r2SCAN+rVV10 predicts that acetylacetone (enol) adsorbed on amorphous Si2N2O with 1.7 NH2, 3.4 OH and 3.4 NH per nm² (coverage 0.85 per nm², intact) (remark: one small patch, and a learned potential made the glass; the surface is metastable, as it has a lower form) has a Bader charge on the adsorbate (net, positive for electron loss) of 0.02 e and an E_vac(after adsorption) − E_vac(before adsorption) of -0.54 eV.
rev-vdW-DF2//r2SCAN+rVV10 gives the reaction phenol → OPh* + H* (by O-H scission) on a-Al2O3 (7.2 OH/nm²) (1.11 nm² cell) (remark: r2SCAN+rVV10 missed its lab check on barriers; a lower path may exist; includes a surface proton's move; one patch of a glass that a learned potential made; the slab has a lower form) a barrier height measured from the adsorbed state of 0.75 eV.
LDA on r2SCAN+rVV10 geometries gives a parallel-plate capacitor of wurtzite-type Al0.67Sc0.33N(0001) with both Pt(111) plates grounded (8 cation planes thick, ordered alloy with zigzag chains of the rarer cation, fcc Pt strained to fit the film, single domain, with 1 N added for each outermost cation at its top interface, polarized toward the top interface) (remark: not checked against measurements) a ΔΦBn (top interface, vs. stoichiometric interface) of -0.42 eV.
ωB97M-V//ωB97X-D3(BJ) gives the gas-phase dissociation GaMe(hfac)⁺ → GaMe⁺ + hfac (hfac: hexafluoroacetylacetonato) (remark: not checked against measurements) an energy of dissociation at 0 K of 4.38 eV.
rev-vdW-DF2 on r2SCAN+rVV10 geometries gives the reaction Si-O + HCl → Si-Cl + H-O of one molecule with one Si-O bond in amorphous silicon oxycarbide with 9% C and no H (modelled as Si42C10O64) (at one 1.66 Å bond picked as typical, with the attacked Si bonded to 3 O and 1 C, and the leaving O to 2 Si at an angle of 129° to the bond) (remark: barely checked against measurements; the glass is a bond-switching model; probably about 0.2 eV too low, to judge by coupled cluster on molecules) a transition-state energy relative to the gas-phase molecule and pristine glass of 1.77 eV and a ΔE‡ relative to the molecule's lowest minimum beside the bond of 2.17 eV.
DFT-r2SCAN predicts that orthorhombic TiIrSi (space group Pnma, no. 62) (r2SCAN structure, axes b < a < c) has a ballistic conductance per unit area across the (111) plane of 0.424 ×10¹⁵ S/m².
r2SCAN-D4//ωB97X-D3(BJ) predicts that the gas-phase dissociative ionization e⁻ + Fe(CO)3(NH3) → Fe(CO)3 + NH3⁺ + 2 e⁻ (remark: not checked against measurements) has a reaction threshold energy from thermochemistry at 0 K of 11.27 eV.
DFT-r2SCAN predicts that the metal atom (of those within 4 Å) whose 1s level changes most at interstitial H (charge +1) in amorphous In-Zn-O with In:Zn = 1:3 (remark: such values missed their lab check; a learned potential made the glass; some sites include a lasting rearrangement of the glass) has a ⁶⁷Zn QCC magnitude (C_Q), avg. of 15 sites where the metal is Zn of 24.7 MHz, a min abs(C_Q) of ⁶⁷Zn over 15 sites where the atom is Zn of 7.5 MHz, a greatest magnitude of C_Q = e²qQ/h for ⁶⁷Zn among 15 sites where the species is Zn of 41.9 MHz and a 1σ variation over 15 Zn sites in the unsigned ⁶⁷Zn NMR quadrupolar coupling C_Q of 10.9 MHz.
RPBE predicts that Mn at the coincidence interface of Mo(110) with Si-terminated 3C-SiC(111) (one solute atom per 0.84 nm², matched at 6:5 surface cells, rotated by 19.5°, SiC strained by 2.3% and 0.2%) (remark: the same calculation in r2SCAN missed its lab check; an idealized interface, with no sites tried inside the SiC) has a Rice-Wang strengthening energy per solute atom (positive = strengthening, negative = embrittling), solute remaining on the Mo surface of -0.26 eV.
ωB97M-V//ωB97X-D3(BJ) predicts that gaseous Ni(C2H5)Cp has a S–T gap (E_triplet − E_singlet) of 7.3 kJ mol⁻¹.
r2SCAN+rVV10 predicts that a freestanding (011)-oriented monoclinic Hf0.5Zr0.5O2 (P21/c) thin film with a thickness of 7 cation layers (Hf and Zr in alternate planes, bare) (remark: not checked against measurements) has an avg. O bond length (O CN = 2, lower-E_vac side) of 1.98 Å, an average Bader charge QB of oxygen with 2 neighbouring cations at the face where the vacuum level is lower of -1.21 e, an avg. O bond length (O CN = 3, lower-E_vac side) of 2.13 Å and an average Bader charge QB of oxygen with 3 neighbouring cations at the face where the vacuum level is lower of -1.32 e.
rev-vdW-DF2 on r2SCAN+rVV10 geometries predicts that one H2O molecule in Si44N62H26 supercell representing amorphous SiN:H with 20 at% H (at one cell's lowest site, centred 2.06 Å from the nearest atom of the undisturbed glass, closest contact H to H 1.69 Å) (remark: not checked against measurements; the glass is a bond-switching model; for the intact gas, which may also react with the glass) has a gas insertion energy E_ins (w.r.t. the free gas, negative for binding) of -0.55 eV.
BEEF-vdW on rescaled rev-vdW-DF2 geometries gives F in place of one N atom 2.1 Å below the TiN(100) surface (remark: the same calculation in rev-vdW-DF2 missed its lab check on pure metals; magnetic, but relaxed without spin) a substitution energy (F taken from gaseous HF minus ½ H2, N returned to gaseous NH3 minus 3/2 H2) of 2.15 eV and an E_seg (vs. equivalent site 4.3 Å deep, negative when this site is preferred) of 0.70 eV.
transition-state theory on optB88-vdW//r2SCAN+rVV10 predicts that the reaction N-H* + AlCl3 → N-AlCl2* + HCl on a-Si3N4 slab terminated by NH2 (4.3 nm⁻²) and NH (4.3 nm⁻²) (1.16 nm² cell, gas at 10 Pa) (remark: r2SCAN+rVV10 missed its lab check on sticking probabilities; its edge-sharing tetrahedra may be unusually reactive; one patch of a glass that a learned potential made; the adsorbed by-product has given its proton to another atom; the slab has a lower form) has a log kb (base 10, backward reaction, s⁻¹) at 250 °C of 9.1.
transition-state theory on PBE0-D3(BJ) gives the gas-phase reaction SiF3(NEtMe) → SiHF3 + MeN=CHMe (remark: not checked against measurements) a log10 of the high-pressure-limit rate constant in s⁻¹ at 200 °C of -18.7, a log10 of the high-pressure-limit rate constant in s⁻¹ at 300 °C of -13.1 and a log10 of the high-pressure-limit rate constant in s⁻¹ at 400 °C of -9.2.
r2SCAN+rVV10//rev-vdW-DF2 predicts that the reaction SiCl3* → SiCl2* + Cl* on Cu(111) (remark: not checked against measurements) has a reaction energy relative to isolated adsorbed species, without coadsorbate interactions of -0.22 eV.